1. InP (No. 216), ordered substitutional alloy with Bi occupying 1/8 of the P sites, charge-neutral In8P7Bi cell with F-43m symmetry: DFT (PBEsol) mean lattice parameter ⟨a⟩ (host-cell basis) 5.983 Å
2. Ge (No. 227), ordered substitutional alloy with Bi occupying 1/16 of the Ge sites, charge-neutral Ge15Bi cell with F-43m symmetry: r2SCAN meta-GGA mean lattice parameter ⟨a⟩ (host-cell basis) 5.795 Å
3. TiN (No. 225), ordered substitutional alloy with Si occupying 1/8 of the Ti sites, neutral Ti7SiN8 cell of symmetry Fm-3m: r2SCAN meta-GGA mean lattice parameter ⟨a⟩ (host-cell basis) 4.201 Å
4. Mo (No. 229), ordered substitutional alloy with Ag occupying 1/16 of the Mo sites, Mo15Ag (Pm-3m), neutral cell: r2SCAN meta-GGA mean lattice parameter ⟨a⟩ (host-cell basis) 3.158 Å
5. Ru (No. 194), ordered substitutional alloy with Pt occupying 1/16 of the Ru sites, charge-neutral Ru15Pt cell with P-6m2 symmetry: DFT (PBEsol) mean lattice parameter ⟨a⟩ (host-cell basis) 2.696 Å, average lattice parameter c referred to the host unit cell 4.262 Å
6. Cu (No. 225), ordered substitutional alloy with Bi occupying 1/16 of the Cu sites, Cu15Bi (charge state 0, space group Im-3m): RPBE mean lattice parameter ⟨a⟩ (host-cell basis) 3.778 Å